Simulation summary

Calculations on tetragonal Pd3PtNi4Ge2Si2 [I4mm] with r2SCAN+rVV10 yield a mean atomic volume of 13 Å³ per atom.